Ba3FeSn2O9 (P-3m1), -1.6% uniaxial strain along [11-20] by DFT-HSE06 -> magnetic moment per atom 0.27 μB/atom
MnFe8Co3Pd4 (P4mm) by DFT-PBEsol -> magnetic moment per atom 1.73 μB/atom
CaCo2Ge2 (I4/mmm), on the lattice of CaCo2Sn2 by HISS -> magnetic moment per atom 0.89 μB/atom
CrFe2Ni9 (P4/mmm) by MGGAC -> magnetic moment per atom 1.24 μB/atom